Formula  Space group  System  Functional  Remark  Result
interstitially incorporated Sb in amorphous W2C  -  relaxed from the largest voids, mean over sites  r2SCAN meta-GGA  a learned potential made the glass  Bader charge of Sb (at rest) -0.17 e; Bader volume of Sb (at rest) 19.0 Å³; magnetic moment of Sb (at rest) 0 μB; distance from Sb to its nearest atom (at rest) 2.49 Å
cubic zirconium(III) nitride  Fm-3m  vacancy-mediated antimony diffusion, on Zr's site, paired with a vacancy of Zr  r2SCAN meta-GGA  -  Bader charge of Sb (in the lowest state) 1.52 e; magnetic moment of Sb (in the lowest state) 0 μB; relaxation volume (in the lowest state) 2.9 Å³; shortest Sb-N distance (in the lowest state) 2.15 Å